First-principles data

Q: What does r2SCAN+rVV10 give for the etch step (*O)2SiF2 + HF(g) → (*O)SiF3 + *OH (HF breaking the Si-O back bond; once the site has reacted with 2 HF) on α-quartz SiO2(0001), fully dehydroxylated, Si–O–Si bridged (1.44 nm² supercell) (remark: one edge is a state of the slab's back)?
A: The calculated gap of the thin slab with its surface states (before the step) is 6.34 eV, the calculated gap of the thin slab with its surface states (at the transition state) is 6.36 eV and the calculated gap of the thin slab with its surface states (with the products adsorbed) is 6.28 eV.